{"formula": "alpha-aluminum oxide", "case": "C atom occupying an O lattice site (CO), charge 0, spin 1, about C2 symmetry, nucleus: Al with 5 O at 1.86 to 1.99 Å and 1 C at 1.94 Å, 1.94 Å from the atom with the most spin, mean of 2 alike", "xc": "HSE06", "²⁷Al C_Q [MHz]": -10.5, "quadrupole asymmetry parameter": 0.25, "net spin within the atom's Voronoi cell [electrons]": 0.032, "l = 0 projected spin population in the atom's PAW sphere [electrons]": 0.001, "p contribution to the site's PAW-sphere spin magnetisation [electrons]": 0.007, "d-orbital spin population in the atom's PAW sphere [electrons]": 0.009}
{"formula": "wurtzite AlN", "sg": "P63mc", "case": "N on Al's site, charge -1, spin 1/2, about Cs symmetry, nucleus: Al with 4 N at 1.87 to 2.06 Å, 3.12 Å from the atom with the most spin, mean of 2 alike", "xc": "PBEsol on HSE06 geometries", "²⁷Al C_Q [MHz]": 7.77, "net spin within the atom's Voronoi cell [electrons]": 0.016}